Q: What does r2SCAN+rVV10 give for the reaction [C7H5O]* + HfCl4 → Cl* + [C7H5O]HfCl3* at a full inhibitor layer of benzaldehyde (bound by benzaldehyde → C7H5O* + ½ H2; 2.5 per nm²) on bare (0001) face of ruthenium (slab cell with a surface area of 1.57 nm²) (remark: an unconfirmed saddle)?
A: The QTAIM charge of the reacting Ru atom at the transition state is 0.10 e, the QTAIM charge of the reacting O atom at the transition state is -1.24 e, the QTAIM charge of the reacting Hf atom at the transition state is 2.47 e and the QTAIM charge of the reacting Cl atom at the transition state is -0.65 e.